Re randomly substituted for Al in Al6Re (space group Cmcm, orthorhombic) (6.1 per 100 lattice sites, or 7% of the Al sites) was studied in PBEsol (remark: the perfect host distorts too; many defects may have changed form on relaxing), where its minimum Re–Re nearest-neighbor distance equals 2.44 angstrom, its shortest Re–Al distance equals 2.45 angstrom and its minimum Al–Al nearest-neighbor distance equals 2.47 angstrom.